First-principles data

Q: What does r2SCAN give for tetragonal NpPd$_{5}$Al$_{2}$ (I4/mmm, no. 139)?
A: The volumetric mass density is 10.58 g/cm³, the energy relative to the most stable decomposition products is -35 meV per atom, the cohesive energy E$_{c}$ is 4.86 eV atom⁻¹ and the DOS at E$_{F}$ is 0.30 per eV per atom.

Q: What does r2SCAN+rVV10 give for hexagonal Sr$_{5}$Bi$_{3}$ (P6$_{3}$/mcm, no. 193)?
A: The volumetric mass density is 5.84 g/cm³, the energy relative to the most stable decomposition products is -43 meV per atom, the cohesive energy E$_{c}$ is 3.27 eV atom⁻¹ and the DOS at E$_{F}$ is 0.05 per eV per atom.
In experiments on it, the density is 5.77 g/cm³ (Mn5Si3 type, X-ray diffraction).

Task: estimate the revTPSS result for tetragonal Co$_{4}$Pd$_{3}$ (I4/mmm, no. 139).
Answer: volumetric mass density 10.66 g/cm³ and DOS at E$_{F}$ 0.84 per eV per atom

Q: What does r2SCAN+rVV10 give for ZnGa2GeAs4 (I-42m)?
A: The volumetric mass density is 5.35 g/cm³, the energy relative to the most stable decomposition products is 2 meV per atom and the cohesive energy E$_{c}$ is 3.33 eV atom⁻¹.

Task: estimate the r2SCAN result for ScMgCd14 (P4/mmm).
Answer: volumetric mass density 7.96 g/cm³, energy relative to the most stable decomposition products 28 meV per atom, cohesive energy E$_{c}$ 1.35 eV atom⁻¹ and DOS at E$_{F}$ 0.42 per eV per atom

Q: What does r2SCAN+rVV10 give for rhombohedral ordered SrSe$_{0.75}$S$_{0.25}$ (R$\bar{3}$m, no. 166)?
A: The volumetric mass density is 4.34 g/cm³, the energy relative to the most stable decomposition products is 4 meV per atom and the cohesive energy E$_{c}$ is 4.77 eV atom⁻¹.

Task: estimate the r2SCAN+rVV10 result for monoclinic MnIn$_{31}$Te$_{16}$S$_{32}$ (Cm, no. 8).
Answer: volumetric mass density 4.50 g/cm³, energy relative to the most stable decomposition products 53 meV per atom and cohesive energy E$_{c}$ 3.41 eV atom⁻¹

Task: estimate the r2SCAN+U result for Mg3ZnFe4P16O48 (P2).
Answer: volumetric mass density 3.13 g/cm³ and energy relative to the most stable decomposition products 0 meV per atom

Q: What does r2SCAN give for Sr8MgMn3Ge8O4S24 (I-4)?
A: The volumetric mass density is 3.37 g/cm³, the energy relative to the most stable decomposition products is -3 meV per atom and the cohesive energy E$_{c}$ is 4.39 eV atom⁻¹.

Q: What does r2SCAN give for orthorhombic LaPdSn$_{2}$ (Cmcm, no. 63)?
A: The volumetric mass density is 7.89 g/cm³, the cohesive energy E$_{c}$ is 4.46 eV atom⁻¹ and the DOS at E$_{F}$ is 0.42 per eV per atom.

Q: What does r2SCAN give for tetragonal ordered Mg$_{0.5}$Hg$_{0.5}$SiP$_{2}$ (I$\bar{4}$, no. 82)?
A: The volumetric mass density is 4.00 g/cm³ and the cohesive energy E$_{c}$ is 3.46 eV atom⁻¹.

Q: What does r2SCAN give for cubic NaZr$_{3}$N$_{4}$ (Pm$\bar{3}$m, no. 221)?
A: The volumetric mass density is 6.17 g/cm³, the energy relative to the most stable decomposition products is 113 meV per atom, the cohesive energy E$_{c}$ is 6.24 eV atom⁻¹ and the DOS at E$_{F}$ is 0.13 per eV per atom.

Q: What does r2SCAN+rVV10 give for tetragonal Ba$_{4}$Sr$_{3}$Zn (P4/mmm, no. 123)?
A: The volumetric mass density is 3.44 g/cm³, the energy relative to the most stable decomposition products is 9 meV per atom, the cohesive energy E$_{c}$ is 2.11 eV atom⁻¹ and the DOS at E$_{F}$ is 0.71 per eV per atom.

Q: What does r2SCAN give for monoclinic Cu$_{2}$AlSe$_{3}$ (Cc, no. 9)?
A: The volumetric mass density is 5.11 g/cm³, the energy relative to the most stable decomposition products is -4 meV per atom, the cohesive energy E$_{c}$ is 3.74 eV atom⁻¹ and the DOS at E$_{F}$ is 0.52 per eV per atom.

Q: What does r2SCAN+rVV10 give for CaCoOTe (P63mc)?
A: The volumetric mass density is 4.97 g/cm³, the energy relative to the most stable decomposition products is 157 meV per atom and the cohesive energy E$_{c}$ is 4.70 eV atom⁻¹.

Task: estimate the r2SCAN result for orthorhombic Ti$_{3}$S (Cmcm, no. 63).
Answer: volumetric mass density 4.86 g/cm³, energy relative to the most stable decomposition products -13 meV per atom, cohesive energy E$_{c}$ 5.17 eV atom⁻¹ and DOS at E$_{F}$ 0.64 per eV per atom